Computed values

Ti13W4N19 [P-3m1]; r2SCAN meta-GGA; cell volume per atom 10.1 Å3/atom
Nb2CSeS [No. 150]; r2SCAN+rVV10; formation enthalpy -0.98 eV atom⁻¹